DFT results

r2SCAN ΔSCF run on beta-Si3N4 in P63/m, Ge on Si's site next to P on Si's site, charge +1, atom: P with 4 N at 1.64 to 1.66 Å, part of the defect (remark: such values missed their lab check, which had only other elements) finished: P 2p core-level binding energy shift relative to substitutional P on the Si site in charge state +1 = -0.05 eV, P 2p initial-state CLS vs. P_Si (q = +1) = -0.06 eV, final-state contribution to the P 2p core-level shift relative to P on the Si site in charge state +1 = 0.01 eV